{"formula": "amorphous InGaZnO4 quenched at 270 K/ps", "case": "O atom (neighbours Ga at 1.90 Å (which has 5 O), Ga at 2.04 Å (5 O), In at 2.12 Å (6 O), In at 2.30 Å (6 O)), defect-free quenched configuration #7", "xc": "r²SCAN ΔSCF", "remark": "not checked against measurements; a learned potential made the glass", "O 1s core-level binding energy shift relative to the O average in the defect-free film [eV]": 0.00}
{"formula": "bare monoclinic-phase HfO2 (001) substrate", "case": "O atom (in ClMoO2; bonded to Mo) of reacted MoO2Cl2 (split into ClMoO2 (on Hf and O) and Cl (on Hf)), θ = 0.95 nm⁻²", "xc": "PBEsol ΔSCF on r²SCAN+rVV10 geometries", "remark": "not checked against measurements; the surface is metastable, as it has a lower form; other products may be lower", "ΔBE(O 1s) vs. O bonded to Mo in MoO2Cl2(g) [eV]": -2.00}
{"formula": "OH-terminated α-cristobalite SiO2(101) bearing 4.9 single Si–OH groups per square nanometer", "case": "O atom (in C6H19BHfN3O2; bonded to H and B; accepting an H bond from O) of the adsorbed product of the step B-O-H* + Hf(NMe2)4 → B-O-Hf(NMe2)3* + HNMe2 (earlier: BCl3 binds at O-H and loses Cl as HCl, then H2O replaces the grafted group's Cl with OH, releasing HCl (twice)), θ = 0.61 nm⁻²", "xc": "r²SCAN ΔSCF on r²SCAN+rVV10 geometries", "remark": "not checked against measurements; the product may have lower forms", "O 1s binding energy shift relative to O bonded to 2 H in gas-phase H2O [eV]": -1.06, "initial-state part of BE(O 1s) − BE(1s of O bonded to 2 H in H2O gas) [eV]": 0.95, "O 1s core-level shift minus its initial-state part, relative to O bonded to 2 H in gas-phase H2O [eV]": -2.01}
{"formula": "diamond-cubic germanium", "case": "oxygen substitutional, at the measured lattice, charge -2, atom: O with 2 Ge at 1.82 to 1.83 Å, part of the defect", "xc": "r²SCAN ΔSCF", "remark": "such values missed their lab check; one k-point can split like atoms by about 0.3 eV", "O 1s core-level binding energy shift relative to interstitial O in charge state 0 [eV]": -0.44, "initial-state contribution to the O 1s core-level shift relative to interstitial O in charge state 0 [eV]": -0.20, "final-state component of the O 1s CLS (vs. O_i with q = 0) [eV]": -0.24}